{"formula": "reaction Rh(CH2CHCHCH2)(Cp)* → Rh(CH2CHCCH2)(Cp)* + H* on Rh(111) precovered with 7.6 CO per nm²", "case": "surface cell area 1.57 nm²", "xc": "harmonic transition-state theory on rev-vdW-DF2", "remark": "this method missed its lab check on clean surfaces' barriers; may be too fast, as any rise to the separated fragments isn't counted", "log10 of the reactive sticking coefficient at 300 °C, neglecting site blocking by the layer": 0.0}
{"formula": "HCOOH* → HCOO* + H* on Ru(10-15) with 1.2 2,4-dimethylpentadienyl ligands per nm² preadsorbed", "case": "1.69 nm² cell, dmpd: 2,4-dimethylpentadienyl", "xc": "harmonic transition-state theory on r2SCAN+rVV10//rev-vdW-DF2", "remark": "the same calculation in rev-vdW-DF2 missed its lab check on clean surfaces' barriers; any barrier to entering the layer is left out", "log10 of the reactive sticking coefficient at 300 °C, neglecting site blocking by the layer": 0.0}
{"formula": "elementary step (CH3)3CNH2(ads) → (CH3)3CNH(ads) + H(ads) on Mo(110) at a toluene precoverage of 1.1 nm⁻²", "case": "surface cell area 1.75 nm²", "xc": "harmonic transition-state theory on r2SCAN+rVV10//rev-vdW-DF2", "remark": "the same calculation in rev-vdW-DF2 missed its lab check on clean surfaces' barriers; any barrier to entering the layer is left out; may be too fast, as any rise to the separated fragments isn't counted", "log10 of the reactive sticking coefficient at 300 °C, neglecting site blocking by the layer": 0.0}
{"formula": "loss of one F atom from adsorbed IrF6 to the Ir(211) surface, leaving IrF5* and F*, at an aluminum precoverage of 3.7 atoms per nm²", "case": "surface cell area 1.09 nm²", "xc": "harmonic transition-state theory on rev-vdW-DF2", "remark": "this method missed its lab check on clean surfaces' barriers; the surface itself rearranges; may be too fast, as any rise to the separated fragments isn't counted", "log10 of the fraction of gas-phase collisions with the surface that lead to reaction at 300 °C": 0.0}
{"formula": "the reaction SiH2Cl2* → SiHCl2* + H* on Si-terminated Mo3Si(110) precovered with 5.9 I per nm²", "case": "1.35 nm² cell", "xc": "harmonic transition-state theory on RPBE//rev-vdW-DF2", "remark": "any barrier to entering the layer is left out", "log10 of the reactive sticking coefficient at 300 °C, neglecting site blocking by the layer": -23.3}
{"formula": "the reaction Co(acac)3* → Co(CH3C(O)CHC(CH2)O)(acac)2* + H* on Si-terminated CoSi2(111) precovered with 5.4 Cl per nm²", "case": "1.49 nm² cell, acac: acetylacetonate", "xc": "harmonic transition-state theory on r2SCAN+rVV10//rev-vdW-DF2", "remark": "the same calculation in rev-vdW-DF2 missed its lab check on clean surfaces' barriers; any barrier to entering the layer is left out; may be too fast, as any rise to the separated fragments isn't counted", "log10 of the reactive sticking coefficient at 300 °C, neglecting site blocking by the layer": -6.4}
{"formula": "AlCl3* → AlCl2* + Cl* on Al/Sc-terminated Al3Sc(111) with 2.5 Me-amd per nm²", "case": "2.03 nm² cell, Me-amd: N,N'-dimethylacetamidinate", "xc": "harmonic transition-state theory on RPBE//rev-vdW-DF2", "remark": "the saddle has no imaginary mode on a rigid slab; the layer rearranges into a higher form than its reference, and a lower one may exist; may be too fast, as any rise to the separated fragments isn't counted", "log10 of the reactive sticking coefficient at 300 °C, neglecting site blocking by the layer": -6.3}
{"formula": "Si3H8(a) → SiH3SiH2(a) + SiH3(a) on Si-terminated TaSi2(10-12) with 7.9 adsorbed CH3O per nm²", "case": "surface cell area 1.53 nm²", "xc": "harmonic transition-state theory on optB88-vdW//rev-vdW-DF2", "remark": "the same calculation in rev-vdW-DF2 missed its lab check on clean surfaces' barriers; the layer has a lower arrangement that the search missed; the surface itself rearranges; counts from the reactant's rearranged layer; the top may be too high, as its layer is in a higher form than the reactant's; the search may have missed a lower arrangement of the layer; may include a further rebuilding of the surface; getting through the layer probably has a higher barrier; only an estimate, as no saddle converged", "log10 of the reactive sticking coefficient at 300 °C, neglecting site blocking by the layer": -17.8}
{"formula": "SiH3N(CH3)2* → SiH2N(CH3)2* + H* on Co/Si-terminated CoSi(100) with 3.4 preadsorbed N(CH3)2 per nm²", "case": "surface cell area 1.17 nm²", "xc": "harmonic transition-state theory on r2SCAN+rVV10//rev-vdW-DF2", "remark": "the same calculation in rev-vdW-DF2 missed its lab check on clean surfaces' barriers; the layer rearranges into a higher form than its reference, and a lower one may exist; the slab's lower magnetic state isn't used; may be too fast, as any rise to the separated fragments isn't counted", "log10 of the reactive sticking coefficient at 300 °C, neglecting site blocking by the layer": 0.0}